DFT results

Formula, Symmetry, Case, Functional, Result
RuPtGeSi, P21, "(001) surface, 9.9 Å film", r²SCAN, average nearest-neighbor distance 2.372 Å; slab thickness d between the centres of the outermost atoms 9.389 Å; shortest interatomic distance 2.292 Å
NbW4 intermetallic, Fmmm, "(010) surface plane, 4.5 Å film", PBEsol, average nearest-neighbor distance 2.595 Å; slab thickness d between the centres of the outermost atoms 2.339 Å; shortest interatomic distance 2.554 Å
scheelite GeO4Th, -, "(001) surface plane, 14.3 Å film", r²SCAN, average nearest-neighbor distance 1.865 Å; slab thickness d between the centres of the outermost atoms 13.24 Å; shortest interatomic distance 1.752 Å
CGe3Si3Sn, Cm, "(010) surface plane, 9.6 Å film", PBEsol, average nearest-neighbor distance 2.166 Å; slab thickness d between the centres of the outermost atoms 8.687 Å; shortest interatomic distance 1.783 Å
tungsten molybdenum oxide (WMoO5), Amm2, "(010) surface plane, 7.5 Å film", PBEsol, average nearest-neighbor distance 1.864 Å; slab thickness d between the centres of the outermost atoms 6.304 Å; shortest interatomic distance 1.784 Å
Sn2STe, Cm, "(010) surface, 4.3 Å film", PBEsol, average nearest-neighbor distance 2.699 Å; slab thickness d between the centres of the outermost atoms 2.080 Å; shortest interatomic distance 2.610 Å
yttrium vanadium silicide (YVSi2), Pmc21, "(010) surface plane, 16.1 Å film", PBE, average nearest-neighbor distance 2.535 Å; slab thickness d between the centres of the outermost atoms 15.02 Å; shortest interatomic distance 2.376 Å
GeO4Zn2, I-42d, "(110) surface plane, 5.0 Å film", PBEsol, average nearest-neighbor distance 1.799 Å; slab thickness d between the centres of the outermost atoms 4.632 Å; shortest interatomic distance 1.706 Å
Mg, -, "(10-11)-oriented slab, about 11 Å thick, with Cd for the outermost Mg", PBE, average nearest-neighbor distance 3.097 Å; z_max − z_min of the atomic positions 8.908 Å; substituent–host NN distance in the slab 3.065 Å
fcc Ag, -, "(001) surface plane, 12.2 Å film", PBEsol, average nearest-neighbor distance 2.848 Å; slab thickness d between the centres of the outermost atoms 10.09 Å; shortest interatomic distance 2.839 Å
Heusler Cu2InLu, -, "(110) surface plane, 9.1 Å film", PBEsol, average nearest-neighbor distance 2.747 Å; slab thickness d between the centres of the outermost atoms 7.198 Å; shortest interatomic distance 2.726 Å
sodium lutetium oxide (NaLuO2), I41/amd, "(001) surface plane, 5.0 Å film", PBE, average nearest-neighbor distance 2.186 Å; slab thickness d between the centres of the outermost atoms 3.086 Å; shortest interatomic distance 2.103 Å
titanium silicide (TiSi), Cmmm, "(010) surface plane, 8.2 Å film", PBEsol, average nearest-neighbor distance 2.622 Å; slab thickness d between the centres of the outermost atoms 6.142 Å; shortest interatomic distance 2.621 Å
BiI2SbSe2, P21/m, "isolated sheet, 2 layers", PBE+D3(BJ), average nearest-neighbor distance 2.851 Å; z_max − z_min of the atomic positions 11.48 Å; average spacing between neighboring layers 6.733 Å
rutile CrO2, P42/mnm, "(100) surface, 4.4 Å film", PBE, average nearest-neighbor distance 1.796 Å; slab thickness d between the centres of the outermost atoms 3.923 Å; shortest interatomic distance 1.790 Å
scandium niobium carbide (ScNbC2), R-3m, "(10-10) surface plane, 5.5 Å film", PBEsol, average nearest-neighbor distance 2.049 Å; slab thickness d between the centres of the outermost atoms 4.478 Å; shortest interatomic distance 1.940 Å
3R-CaSi2, -, "(11-20) surface plane, 5.7 Å film", r²SCAN, average nearest-neighbor distance 2.496 Å; slab thickness d between the centres of the outermost atoms 3.627 Å; shortest interatomic distance 2.299 Å
MnP-type NiSi, -, "(010) surface plane, 5.1 Å film", PBE, average nearest-neighbor distance 2.269 Å; slab thickness d between the centres of the outermost atoms 3.192 Å; shortest interatomic distance 2.265 Å
GaAl5, C2/m, "(100) surface, 12.0 Å film", PBEsol, average nearest-neighbor distance 2.796 Å; slab thickness d between the centres of the outermost atoms 10.15 Å; shortest interatomic distance 2.789 Å
Ti3O5, Cmcm, "(001) surface, 9.9 Å film", PBEsol, average nearest-neighbor distance 1.887 Å; slab thickness d between the centres of the outermost atoms 8.641 Å; shortest interatomic distance 1.767 Å
magnesium tin oxide (MgSn5O6), Pmm2, "isolated sheet, 1 layer", r2SCAN+D3(BJ), average nearest-neighbor distance 2.122 Å; z_max − z_min of the atomic positions 2.437 Å; lattice parameter a 3.857 Å; lattice parameter b 11.17 Å
potassium magnesium arsenide (KMgAs), P63mc, "(11-20) surface plane, 8.9 Å film", PBEsol, average nearest-neighbor distance 2.802 Å; slab thickness d between the centres of the outermost atoms 9.184 Å; shortest interatomic distance 2.544 Å
B3N2P, Cm, "(010) surface plane, 8.0 Å film", PBE, average nearest-neighbor distance 1.483 Å; slab thickness d between the centres of the outermost atoms 7.467 Å; shortest interatomic distance 1.287 Å
tungsten molybdenum silicide (WMoSi4), C2/m, "(100) surface plane, 7.8 Å film", PBEsol, average nearest-neighbor distance 2.532 Å; slab thickness d between the centres of the outermost atoms 6.306 Å; shortest interatomic distance 2.521 Å
CoPtNi intermetallic, Imm2, "(010) surface plane, 5.4 Å film", PBE, average nearest-neighbor distance 2.514 Å; slab thickness d between the centres of the outermost atoms 3.661 Å; shortest interatomic distance 2.494 Å
GeO4Si, P21, "(100) surface plane, 4.4 Å film", PBE, average nearest-neighbor distance 1.656 Å; slab thickness d between the centres of the outermost atoms 2.352 Å; shortest interatomic distance 1.609 Å
ZrCuInBi, P4/nmm, "(100) surface, 8.4 Å film", PBE, average nearest-neighbor distance 2.787 Å; slab thickness d between the centres of the outermost atoms 7.401 Å; shortest interatomic distance 2.528 Å
GeSiW, Cmcm, "(001) surface plane, 11.6 Å film", PBE, average nearest-neighbor distance 2.572 Å; slab thickness d between the centres of the outermost atoms 9.912 Å; shortest interatomic distance 2.517 Å
GeNi3Si2, Pmmn, "(001) surface plane, 9.5 Å film", PBE, average nearest-neighbor distance 2.322 Å; slab thickness d between the centres of the outermost atoms 7.753 Å; shortest interatomic distance 2.264 Å
lanthanum yttrium oxide (LaYO3), P-3m1, "(11-20) surface plane, 7.5 Å film", r²SCAN, average nearest-neighbor distance 2.240 Å; slab thickness d between the centres of the outermost atoms 6.134 Å; shortest interatomic distance 2.105 Å
Sn3C2Ge, P3m1, "(11-20) surface, 3.8 Å film", PBEsol, average nearest-neighbor distance 2.166 Å; slab thickness d between the centres of the outermost atoms 3.391 Å; shortest interatomic distance 2.061 Å
vacancy-ordered double perovskite Cl6Rb2W, Fm-3m, "(111) surface plane, 17.0 Å film", PBEsol, average nearest-neighbor distance 2.600 Å; slab thickness d between the centres of the outermost atoms 14.15 Å; shortest interatomic distance 2.360 Å